{"compound": "lacunar spinel Mo4AlS8", "space_group": "F-43m, no. 216", "method": "r2SCAN and HSE06", "highest infrared-active longitudinal optical mode frequency [1/cm]": 469}
{"compound": "MgBeSn2As4", "space_group": "I-4", "method": "r2SCAN and r2SCAN+rVV10", "highest infrared-active longitudinal optical mode frequency [1/cm]": 494}
{"compound": "ScNbO4", "space_group": "C2/c", "method": "r2SCAN", "highest infrared-active longitudinal optical mode frequency [1/cm]": 851}
{"compound": "MgCa4Si2N6", "space_group": "Fddd, no. 70", "method": "r2SCAN", "highest infrared-active longitudinal optical mode frequency [1/cm]": 960}
{"compound": "Sn2BaF6", "space_group": "C2/c, no. 15", "method": "r2SCAN", "highest infrared-active longitudinal optical mode frequency [1/cm]": 492}
{"compound": "Pb2PdCl6", "space_group": "P21/c", "method": "r2SCAN and r2SCAN+rVV10", "highest infrared-active longitudinal optical mode frequency [1/cm]": 332}
{"compound": "Ag2CdSiSe2S2", "space_group": "C2", "method": "r2SCAN", "highest infrared-active longitudinal optical mode frequency [1/cm]": 519}
{"compound": "Bi4Sb2S9", "space_group": "C2/c, no. 15", "method": "r2SCAN and r2SCAN+rVV10", "highest infrared-active longitudinal optical mode frequency [1/cm]": 315}
{"compound": "alpha-cristobalite gallium phosphate", "method": "r2SCAN", "highest infrared-active longitudinal optical mode frequency [1/cm]": 1209}
{"compound": "Sm2GeB2O8", "space_group": "Pbcn", "method": "r2SCAN", "highest infrared-active longitudinal optical mode frequency [1/cm]": 1149}
{"compound": "C14H14CoN2O8", "space_group": "P-1, no. 2", "method": "r2SCAN+rVV10 and HSE06", "highest infrared-active longitudinal optical mode frequency [1/cm]": 3410}
{"compound": "AgBS2", "space_group": "P2_1, no. 4", "method": "r2SCAN", "highest infrared-active longitudinal optical mode frequency [1/cm]": 919}